Calculated properties

At the DFT-LDA level, HgZnPb2Bi4 [I-4] shows a volume of 35.5 Å³ per atom.